{"formula": "Rh3Sn5Y2", "sg": "Ibam, #72", "xc": "DFT (r2SCAN)", "D_calc [g/cm³]": 8.28, "signed distance to the hull of all other phases (positive above) [meV atom⁻¹]": 76, "cohesive energy [eV/atom]": 4.77, "DOS(EF) [per eV per atom]": 0.42}
{"formula": "V2NF", "sg": "P21/c", "xc": "DFT (r2SCAN)", "D_calc [g/cm³]": 5.37, "signed distance to the hull of all other phases (positive above) [meV atom⁻¹]": 493, "cohesive energy [eV/atom]": 5.15}
{"formula": "Ba3Ga5Si", "sg": "P-6m2, #187", "xc": "DFT (r2SCAN)", "D_calc [g/cm³]": 5.16, "signed distance to the hull of all other phases (positive above) [meV atom⁻¹]": 22, "cohesive energy [eV/atom]": 3.34, "DOS(EF) [per eV per atom]": 0.55}
{"formula": "LiCuO2", "sg": "C2/m", "xc": "DFT (r2SCAN)", "D_calc [g/cm³]": 4.58, "signed distance to the hull of all other phases (positive above) [meV atom⁻¹]": 26, "cohesive energy [eV/atom]": 4.04}